LuIn2GaO6 (lutetium indium gallium oxide) (space group R3, no. 146), neutral Lu_i center, supercell size: 40 atoms, reference: pure elements by DFT (PBE) (remark: doubtful) -> formation enthalpy 1.13 eV
Mg2PCl (space group P3m1, no. 156), neutral Vac_Cl center, supercell size: 36 atoms, reference: pure elements by PBE+D3 (remark: doubtful: it includes the strain energy of another functional's geometry) -> formation enthalpy 5.02 eV
Bi4Se3Te3 (space group Cm, no. 8), neutral Vac_Te center (site 1 of 3), supercell size: 30 atoms, reference: pure elements by PET-OMat-S+D3(BJ) (machine-learned potential) -> formation enthalpy 1.73 eV
CoNiCu intermetallic (space group P3m1, no. 156), neutral Ni_Co center, supercell size: 27 atoms, reference: pure elements by DFT (PBE) -> formation enthalpy -0.12 eV